{"compound": "gallium mononitride", "system": "Sr_Ga center, charge 0, spin 1/2, about Cs symmetry, nucleus: Ga with 4 N at 1.92 to 1.96 Å, 1.96 Å from the atom with the most spin, mean of 2 alike", "method": "HSE06 hybrid DFT", "remark": "the isotropic part lacks core polarization", "A_iso(⁶⁹Ga) [MHz]": -85.2, "b(⁶⁹Ga) (axial hf term, A∥ = a + 2b) [MHz]": -1.25}
{"compound": "β-Ga2O3", "space_group": "C2/m", "system": "F on O's site next to Fe on Ga's site, charge 0, spin 2, on the O site with 3 Ga at a mean 1.91 Å and the Ga site with 6 O at a mean 2.00 Å, about C1 symmetry, nucleus: Ga with 4 O at 1.82 to 1.87 Å, 3.3 Å from the atom with the most spin", "method": "PBEsol on HSE06 geometries", "remark": "the isotropic part lacks core polarization", "A_iso(⁶⁹Ga) [MHz]": 9.69, "b(⁶⁹Ga) (axial hf term, A∥ = a + 2b) [MHz]": 0.72}